DFT results

Within r2SCAN+SOC, Ti<sub>2</sub>CuPtGa<sub>2</sub> (space group P-6m2, hexagonal) is found to have a formation energy per atom of -0.61 eV per atom.
MgOCl (space group C2/m, monoclinic) was studied in rVV10, where its formation energy per atom equals -1.90 eV per atom.